First-principles data

Task: estimate the DFT (LDA) result for a neutral Zr vacancy in rock-salt ZrN in Fm-3m (54-atom cell).
Answer: DOS within ~0.4 eV of EF 0.280 states/eV per atom

Q: What does rVV10 give for lautite (CuAsS) in Pnma?
A: The DOS within ~0.4 eV of EF is 0.095 states/eV per atom.

Task: estimate the optB88-vdW result for V substituting for Hf in AlB2-type HfB2 in P6/mmm (1 in 8).
Answer: DOS within ~0.4 eV of EF 0.170 states/eV per atom

Task: estimate the DFT (PBE) result for CuAg4Al in Pm.
Answer: DOS within ~0.4 eV of EF 0.303 states/eV per atom and enthalpy of mixing ΔH_mix from the P2/m end members Cu5Al and Ag5Al 51.35 meV/atom

Q: What does WC give for Al substituting for Si in orthorhombic PtSi in Pnma (25% Al)?
A: The DOS within ~0.4 eV of EF is 0.211 states/eV per atom.

Task: estimate the DFT (PBEsol) result for a Ta dopant on a Hf site (Ta_Hf) in Hf2CO in R-3m (site fraction 1/14).
Answer: DOS within ~0.4 eV of EF 0.281 states/eV per atom

Task: estimate the DFT (r2SCAN) result for Ta2CuS4 in P3m1 (remark: doubtful).
Answer: DOS within ~0.4 eV of EF 0.337 states/eV per atom

Task: estimate the DFT (LDA) result for neutral P on the N site (P_N) (next to 1 Al) in InAl2N2P in P3m1 (24-atom supercell).
Answer: DOS within ~0.4 eV of EF 0.063 states/eV per atom

Q: What does DFT (PBE) give for Ti2CuAl in Pmmm?
A: The DOS within ~0.4 eV of EF is 0.995 states/eV per atom.

Q: What does DFT (PBEsol) give for a Se dopant on a N site (Se_N) (next to 2 Hf, 2 Ti and 2 Zr) in Hf2ZrTiN4 in I4/mmm (site fraction 1/16)?
A: The DOS within ~0.4 eV of EF is 0.368 states/eV per atom.

Task: estimate the DFT (PBE) result for a neutral Hf vacancy (V_Hf) (3-fold site) in HfWN2 in P3 (36-atom supercell).
Answer: DOS within ~0.4 eV of EF 0.243 states/eV per atom

Task: estimate the DFT (PBEsol) result for CoAgCu2 in P3m1.
Answer: DOS within ~0.4 eV of EF 0.717 states/eV per atom, degree of spin polarisation around EF -55.25 % and largest single-site spin moment (m_max) 1.706 μ_B

Q: What does DFT (PBE) give for ScTaGe4 in F222?
A: The DOS within ~0.4 eV of EF is 0.367 states/eV per atom.

Task: estimate the DFT (PBE) result for SnGeSi3 in R3m.
Answer: DOS within ~0.4 eV of EF 0.056 states/eV per atom

Task: estimate the DFT (PBE) result for a Ta dopant on a vanadium site (Ta_V) (next to 4 Si and 10 V) in V3Si in P42/mmc (doped with 16.7% tantalum and biaxially strained by +1.5% in the (001) plane) (remark: doubtful).
Answer: DOS within ~0.4 eV of EF 1.097 states/eV per atom

Task: estimate the DFT (PBEsol) result for IrCuAl4 in I422.
Answer: DOS within ~0.4 eV of EF 0.410 states/eV per atom

Q: What does revTPSS give for Ta3Nb2C5 in C2/m?
A: The DOS within ~0.4 eV of EF is 0.326 states/eV per atom.

Task: estimate the DFT (PBE) result for Pt2Cd3InZn2 in I4mm.
Answer: DOS within ~0.4 eV of EF 0.297 states/eV per atom

Task: estimate the optB88-vdW result for B5N3As2 in R3m.
Answer: DOS within ~0.4 eV of EF 0.074 states/eV per atom

Q: What does GFN1-xTB (tight binding) give for Nb2Mo2SSe7 in P3m1?
A: The DOS within ~0.4 eV of EF is 0.519 states/eV per atom.

Task: estimate the DFT (r2SCAN) result for a Cl dopant on a C site (Cl_C) in Zr2CN in P4/mmm (site fraction 1/8).
Answer: DOS within ~0.4 eV of EF 0.287 states/eV per atom

Task: estimate the DFT (PBEsol) result for Pd substituting for Cu in BaCu2As2 in I4/mmm (1 in 10).
Answer: DOS within ~0.4 eV of EF 0.438 states/eV per atom

Q: What does DFT (r2SCAN) give for a Pt dopant on a Co site (Pt_Co) in CoP3 skutterudite (site fraction 1/8) (remark: doubtful)?
A: The DOS within ~0.4 eV of EF is 0.165 states/eV per atom.

Q: What does DFT (PBEsol) give for an Ag dopant on a Mg site (Ag_Mg) (10-fold site) in Mg4GaBi in R-3m (site fraction 1/16)?
A: The DOS within ~0.4 eV of EF is 0.182 states/eV per atom.

Q: What does BLYP give for Sr2TiNbO6 in I4/m?
A: The DOS within ~0.4 eV of EF is 0.215 states/eV per atom.

Task: estimate the r2SCAN+rVV10 result for Pt2SSe3 in Pm (remark: doubtful: the average over energy may be far from the value at the Fermi level itself, and can even change the other way).
Answer: DOS within ~0.4 eV of EF 0.158 states/eV per atom

Q: What does DFT (PBE) give for WAl12 in Im-3?
A: The DOS within ~0.4 eV of EF is 0.338 states/eV per atom.

Task: estimate the BLYP result for Hf4Zr2C3N3 in Cm.
Answer: DOS within ~0.4 eV of EF 0.237 states/eV per atom

Q: What does DFT (r2SCAN) give for a neutral Au vacancy in MnAu2 in I4/mmm (27-atom cell)?
A: The DOS within ~0.4 eV of EF is 0.370 states/eV per atom, the degree of spin polarisation around EF is -18.43 %, the M_tot per cell is 38.45 μ_B and the largest single-site spin moment (m_max) is 4.196 μ_B.

Q: What does vdW-DF-C09 give for I substituting for Se (site 1 of 5) in Hf2Mo2Se5Te3 in P3m1 (6.67% I)?
A: The DOS within ~0.4 eV of EF is 0.491 states/eV per atom.

Task: estimate the WC result for a neutral Nb vacancy (V_Nb) in Ti2NbN3 in P-1 (24-atom supercell).
Answer: DOS within ~0.4 eV of EF 0.368 states/eV per atom

Q: What does DFT (PBEsol) give for a neutral Te vacancy (V_Te) (4-fold site) in TiZnTe4 in P2/m (24-atom supercell)?
A: The DOS within ~0.4 eV of EF is 0.491 states/eV per atom.